Calculated properties

formula & symmetry & case & method & result \\
\hline
CoInO4 & P21/c & - & r2SCAN & density of states within about 0.4 eV of the Fermi level 0.339 states/eV per atom; spin polarisation near the Fermi level -92.17 %; largest spin moment on one atom 0.999 μB \\
monoclinic Nb10CoRh & C2/m, monoclinic & -1.5% biaxial strain in the (100) plane & PBEsol & density of states within about 0.4 eV of the Fermi level 0.893 states/eV per atom; energy relative to the unstrained cell 6.901 meV/atom; mean in-plane stress, positive in tension -4.363 GPa \\
rock-salt TiN & Fm-3m & - & WC & density of states within about 0.4 eV of the Fermi level 0.406 states/eV per atom \\
monoclinic Ta2NbOs3Rh6 & C2/m, monoclinic & - & vdW-DF & density of states within about 0.4 eV of the Fermi level 0.711 states/eV per atom \\
tetragonal Fe3Pt2Ni & P4/mmm, tetragonal & - & r2SCAN & density of states within about 0.4 eV of the Fermi level 0.668 states/eV per atom; spin polarisation near the Fermi level -58.65 %; highest zone-centre vibration of the computed cell 270.1 cm⁻¹; largest spin moment on one atom 3.242 μB \\
hexagonal Ta4ZrVN6 & P-6, hexagonal & on the lattice of Ta4NbVN6 & LDA & density of states within about 0.4 eV of the Fermi level 0.161 states/eV per atom \\
orthorhombic NaLi2Se2S7 & Imm2, orthorhombic & - & PBEsol & density of states within about 0.4 eV of the Fermi level 0.241 states/eV per atom; highest zone-centre vibration of the computed cell 517.6 cm⁻¹ \\
tetragonal Co2NiZnN & P4/mmm, tetragonal & - & r2SCAN & density of states within about 0.4 eV of the Fermi level 0.472 states/eV per atom; spin polarisation near the Fermi level -62.73 %; highest zone-centre vibration of the computed cell 650.5 cm⁻¹; largest spin moment on one atom 1.405 μB \\
tetragonal Ta2VCu & P42/mmc, tetragonal & - & WC & density of states within about 0.4 eV of the Fermi level 1.195 states/eV per atom; spin polarisation near the Fermi level 5.96 %; largest spin moment on one atom 0.456 μB \\
tetragonal Nb2WZn & P4/mmm, tetragonal & - & N12 & density of states within about 0.4 eV of the Fermi level 0.561 states/eV per atom \\
trigonal ordered TiMoS2.5Te1.5 & P3m1, trigonal & +0.75% uniaxial strain along [1-100] & LDA & density of states within about 0.4 eV of the Fermi level 0.483 states/eV per atom \\
hexagonal BaSi2 & P63/mmc, hexagonal & on the lattice of SrSi2 & LDA & density of states within about 0.4 eV of the Fermi level 0.383 states/eV per atom \\